* Be<sub>12</sub>Ta in I4/mmm, No. 139: DFT (PBE) average volume per atom 8.7 A^3/atom